reaction Sc(Me-amd)Cp2(g) + 2 [AlI3]2(g) + 5 H2(g) → Al3Sc(s) + AlCp(g) + CpH(g) + CH3NCCH2(g) + HCN(g) + 12 HI(g), Me-amd: N,N'-dimethylacetamidinate | ωB97M-V with measured sublimation enthalpies and rev-vdW-DF2's formation energy of the solid (remark: this method missed its lab check) | reaction enthalpy at 298 K 19.50 eV